formula & case & method & remark & Bader effective charge of rhodium in the ground state [e] & Bader atomic charge q(Rh) in the core-hole final state, hole charge counted [e] & spread of the Rh 3d5/2 initial-state shifts across like atoms (highest minus lowest) [eV] \\
\hline
adsorbate-free Rh (111) facet & surface Rh atom (bonded to 9 Rh, and to F of the adsorbate; level with the adsorbate-free surface's top heavy atom; one of 5 alike) beside reacted SF6 (split into F3S (on Rh) and 3 × F (on Rh)), adsorbate coverage of 1.01 per nm² & r2SCAN on r2SCAN+rVV10 geometries & other products may be lower & 0.14 & 0.01 & 0.26 \\